Calculated properties

GaN, point defect Sb_Ga, defects of charge +2 at 1 × 10²⁰ cm⁻³, no scattering by free electrons or holes; PBEsol (partly with r2SCAN force constants) + T-matrix and Boltzmann transport (remark: the same calculation in r2SCAN missed its lab check on dopants that give free carriers); average mass-only phonon-defect scattering rate at 1 THz: 0.029 ns⁻¹; average mass-only phonon-defect scattering rate at 1.5 THz: 0.17 ns⁻¹; average mass-only phonon-defect scattering rate at 2 THz: 0.64 ns⁻¹; average mass-only phonon-defect scattering rate at 3 THz: 6.7 ns⁻¹; average mass-only phonon-defect scattering rate at 4 THz: 45 ns⁻¹; average mass-only phonon-defect scattering rate at 6 THz: 20 ns⁻¹
gaseous 1,3-butadiene, C atom (bonded to H and 2 C; one of 2 alike), molecule in vacuo; PBEsol ΔSCF on r2SCAN+rVV10 geometries; C 1s binding energy (referenced to the vacuum level, calibrated to one measured line): 290.89 eV; ΔBE(C 1s) vs. gas-phase CH4 (reference C bonded to 4 H): 0.05 eV
Me2O adsorbed on bare Cu(111), molecularly adsorbed at 1.14 per nm²; rev-vdW-DF2; closest bonding distance of adsorbate O to surface Cu: 2.29 angstrom
α-cristobalite SiO2(101) with 4.9 Si-H per nm², etch step (*O)3SiH + HCl(g) → (*O)3SiCl + H2(g) (HCl replacing H), computational cell spanning 1.63 nm² in the surface plane; HSE06-D3(BJ)//r2SCAN+rVV10 with a ωB97M-V cluster correction (remark: not checked against measurements); binding energy of the reactant to the surface (negative if bound): -0.23 eV; ΔE (separated reactants → separated products): -0.92 eV; E(adsorbed products) − E(separated reactants): -0.99 eV; desorption energy of the gas-phase product: 0.08 eV
the gas-phase dissociation GeCl4(py)⁻ (in loosely held pieces) → GeCl3(py) + Cl⁻, py: pyridine; ωB97M-V//ωB97X-D3(BJ) (remark: not checked against measurements); E_diss at 0 K: 1.83 eV
bare anatase TiO2(101), C atom (in C5HF6O2; bonded to 3 F and C; one of 2 alike) of reacted hexafluoroacetylacetone (enol) (split into C5HF6O2 (on Ti) and H (on O)), coverage 0.86 per nm²; r2SCAN ΔSCF on r2SCAN+rVV10 geometries (remark: not checked against measurements; other products may be lower); C 1s core-level shift with respect to the C atom of gaseous hexafluoroacetylacetone that is bonded to 3 F and C and lies 1.32, 1.34, 1.35 and 1.54 Å from its heavy neighbours: -1.13 eV; initial-state part of the C 1s shift (relative to C bonded to 3 F and C in gaseous Hhfac, 1.32, 1.34, 1.35 and 1.54 Å from its heavy neighbours): 0.02 eV; final-state (screening) part of the C 1s shift (relative to C bonded to 3 F and C in gaseous Hhfac, 1.32, 1.34, 1.35 and 1.54 Å from its heavy neighbours): -1.15 eV
amorphous WO3 slab with a surface OH density of 4.1 per nm², modeling the native oxide on tungsten, inhibitor layer of pyridine (bound by pyridine + H* → C5H6N*), cell footprint 1.46 nm²; rev-vdW-DF2//r2SCAN+rVV10 (remark: r2SCAN+rVV10 missed its lab check on layers' densities and losses; one more molecule would fit; one patch of a glass that a learned potential made; this layer may not form); ΔE_rxn per added molecule, 0.7 → 1.4 nm⁻²: -1.01 eV; ΔE_rxn per added molecule, 1.4 → 2 nm⁻²: -0.67 eV
the gas-phase ion-pair formation e⁻ + ZnCl → Zn⁺ + Cl⁻ + e⁻; B2GP-PLYP-D3(BJ)//ωB97X-D3(BJ) (remark: not checked against measurements); thermodynamic threshold energy at 0 K: 7.88 eV